{"formula": "B2 RuHf", "sg": "Pm3̄m, cubic", "case": "uniaxially strained by +1.5% along [111]", "xc": "PBEsol", "density of states within about 0.2 eV of the Fermi level [states/eV per atom]": 0.232, "mean Fermi velocity [10⁵ m/s]": 7.099, "energy relative to the unstrained cell [meV/atom]": 2.474, "uniaxial stress, positive in tension [GPa]": 3.227}
{"formula": "Pd₅Zr₃", "sg": "P4/mmm, tetragonal", "xc": "PET-OMAD-S (machine-learned potential)", "remark": "without LO-TO splitting", "highest zone-center phonon frequency [cm⁻¹]": 202}
{"formula": "Nb₂La₅O₁₂", "sg": "C2/m, monoclinic", "case": "uniaxially strained by +1.5% along [100]", "xc": "vdW-DF-cx", "density of states within about 0.4 eV of the Fermi level [states/eV per atom]": 0.111}
{"formula": "ordered Mo₀.₇₅W₀.₂₅Te₂", "sg": "Imm2, orthorhombic", "case": "+1.5% biaxial strain in (010), no Poisson relaxation", "xc": "rev-vdW-DF2", "remark": "doubtful", "mean electron effective mass [electron masses]": 0.53}
{"formula": "In₂YNaBr₆", "sg": "R3, rhombohedral", "xc": "r²SCAN", "shear modulus (Hill average) [GPa]": 5.22, "Young's modulus (Hill average) [GPa]": 14.10, "elastic constant C11 [GPa]": 26.27, "elastic constant C12 [GPa]": 18.45, "elastic constant C13 [GPa]": 11.22}
{"formula": "SnAg₂Au₂", "sg": "C2/c, monoclinic", "xc": "r²SCAN", "density of states within about 0.2 eV of the Fermi level [states/eV per atom]": 0.271}
{"formula": "Co₆TiGe₅", "sg": "Cmmm, orthorhombic", "xc": "r²SCAN", "calculated band gap [eV]": 0.00}
{"formula": "Fe6C3N2", "sg": "R-3m", "case": "on the lattice of Al6C3N2", "xc": "HSE06", "calculated band gap [eV]": 0.00}